DFT results

According to r2SCAN meta-GGA, Zr6RuIn2 [P-62m] has a mean net atomic charge of Zr from Bader analysis of 0.94 e, a mean net atomic charge of Ru from Bader analysis of -2.42 e and a mean net atomic charge of In from Bader analysis of -1.60 e.
At the r2SCAN meta-GGA level, AgPt2Sc4Zn [R-3m, no. 166] shows a formation energy of -0.85 eV atom⁻¹.
According to r2SCAN meta-GGA, Sr2HfZrAs4 [P2/m] has a Fermi-level DOS projected onto Sr 4d orbitals (per eV per Sr atom) of 0.080, a Fermi-level DOS projected onto Hf 5d orbitals (per eV per Hf atom) of 0.13, a Fermi-level DOS projected onto Zr 4d orbitals (per eV per Zr atom) of 0.18, a Fermi-level DOS projected onto As 4s orbitals (per eV per As atom) of 0.001 and a Fermi-level DOS projected onto As 4p orbitals (per eV per As atom) of 0.085.
At the r²SCAN+rVV10 shifted to the HSE06 gap level, Br2Sn [P63/m, no. 176] shows an ordinary index n_o at 589 nm (E ⊥ c) of 2.45 and a n_c(589 nm) of 2.58.
At the r²SCAN+rVV10 level, C11H9F2N3O [P-1] shows a N 2p orbital occupancy per atom of 3.5, a nitrogen 2p band centre (filled states only, valence band top at zero) of -3.73 eV, a F 2p orbital occupancy per atom of 5.3 and a fluorine 2p band centre (filled states only, valence band top at zero) of -5.71 eV.
According to r²SCAN+rVV10, Cl2Cu3O6Se2 [C2/m, no. 12] has an electron effective mass along the b axis of 0.63 m₀, an electron effective mass along [101] of 6.6 m₀ and an electron effective mass along a direction 12° from [10−1] of 13 m₀.
According to r2SCAN meta-GGA, C4PdZr6 [Cmcm, no. 63] has an ε_2 at 0.5 eV excluding the intraband (Drude) term of 57, an ε_2 at 0.75 eV excluding the intraband (Drude) term of 46, an ε_2 at 1 eV excluding the intraband (Drude) term of 37, an ε_2 at 1.25 eV excluding the intraband (Drude) term of 26, an ε_2 at 1.5 eV excluding the intraband (Drude) term of 18 and an ε_2 at 2 eV excluding the intraband (Drude) term of 13.
According to r²SCAN shifted to the HSE06 gap, B18CScSi4 [C2/m, no. 12] has a principal index of refraction at λ = 589 nm with vibration direction 26° from c of 3.66, a RI at 589 nm (along b) of 3.80 and a refractive index for 589 nm light polarised at an angle of 41° to the a-axis of 3.81.
According to r2SCAN meta-GGA, CaGa4Sr [Imm2, no. 44] has a real relative permittivity (n² − k²) at 633 nm of 9.5 and an imaginary part of the relative permittivity at 633 nm of 26.
According to r2SCAN meta-GGA, AuS2SeY4 [P2/m, no. 10] has a formation energy of -1.85 eV atom⁻¹.
At the r2SCAN meta-GGA level, Al3Au2Sr3 [Cmcm, no. 63] shows a DOS at the Fermi level (SOC included) of 0.60 per eV per atom.
At the r²SCAN+rVV10 shifted to the HSE06 gap level, Br4NaPd [P21/c, no. 14] shows a refractive index n at 48° from [010] (λ = 589 nm) of 2.93, a refractive index for 589 nm light polarised at an angle of 44° to the a-axis of 3.07 and a principal index of refraction at λ = 589 nm with vibration direction 43° from c of 3.12.
At the r²SCAN+rVV10 level, C14H10Br2Cu2N4 [P21/c, no. 14] shows a H 1s orbital occupancy per atom of 0.7, a hydrogen 1s band centre (filled states only, valence band top at zero) of -7.21 eV, a Br 4p orbital occupancy per atom of 5.7 and a bromine 4p band centre (filled states only, valence band top at zero) of -2.44 eV.
According to r²SCAN+U, FeTiF6 [Immm] has a volume per atom of 15.2 Å³/atom.
At the r²SCAN+rVV10 level, O8S2Sb [P-3m1, no. 164] shows a density of states at the Fermi level of 0.18 per eV per atom.
At the r2SCAN meta-GGA level, CoSn2 [Cmce, no. 64] shows a Fermi-level DOS projected onto Co 3d orbitals (per eV per Co atom) of 0.66, a Fermi-level DOS projected onto Sn 5s orbitals (per eV per Sn atom) of 0.038 and a Fermi-level DOS projected onto Sn 5p orbitals (per eV per Sn atom) of 0.12.
According to r²SCAN+U shifted to the HSE06 gap, CeK2MnO4 [P2/m, no. 10] has a photon energy hν at the 1 per micron onset of direct absorption of 3.01 eV, a calculated absorption threshold measured from the band-gap energy of 0.08 eV, a photon energy hν at the 10 per micron onset of direct absorption of 3.32 eV, an α_dir(589 nm) of 0.00 per μm and a maximum theoretical PV efficiency for a 0.5-micrometer-thick absorber (direct absorption only) of 4.4 %.
At the HSE06 hybrid DFT level, AgPS3 [C2/m] shows a calculated band gap E_g of 2.34 eV.
At the r2SCAN meta-GGA level, InSc2Si [P21/m, no. 11] shows a minimum indium–silicon bond distance d_min of 2.70 Å and a minimum scandium–silicon bond distance d_min of 2.79 Å.
At the r2SCAN meta-GGA level, CoPtZr4 [P4/mcc, no. 124] (remark: metallic, and in good metals electrons carry most of the heat) shows a Pugh's ductility index (B/G) of 3.52, a longitudinal speed of sound of 4.22 km/s, a S-wave velocity V_S of 1.92 km/s, a Debye-averaged speed of sound of 2.16 km/s, a Debye temp. of 240 K and a glass limit of κ_lat of 0.62 W/(m K).
According to r2SCAN meta-GGA, Ge3N3Ta2V4 [C2/c, no. 15] has an average Bader volume per Ta atom of 12.9 Å3, an average Bader volume per V atom of 9.3 Å3, an average Bader volume per Ge atom of 18.6 Å3 and an average Bader volume per N atom of 10.2 Å3.
According to r2SCAN meta-GGA, Nb6PdRu [Pm-3, no. 200] has a C11 of 389 GPa, a C12 of 118 GPa and a C44 of 62.8 GPa.
At the r²SCAN shifted to the HSE06 gap level, I2O6Se2Sr3 [C2, no. 5] shows a static refractive index n(0) of 1.87, a high-frequency dielectric constant ε_∞ of 3.49, a real refractive index (589 nm) of 1.91, a Δn(λ → ∞) of 0.083, an optical anisotropy Δn (589 nm) of 0.088 and an Abbe number of 32.
At the r2SCAN meta-GGA level, Si4Y5 [Pnma, no. 62] shows a Fermi-level DOS projected onto Y 4d orbitals (per eV per Y atom) of 0.99 and a Fermi-level DOS projected onto Si 3p orbitals (per eV per Si atom) of 0.20.